Crystal; Symmetry; Functional; Remark; Directionally averaged hole effective mass (harmonic mean) [mₑ]
AlGeTe3; No. 162; r²SCAN+rVV10+SOC; -; 0.230
indium selenide InSe3; No. 1; rSCAN; doubtful; 0.934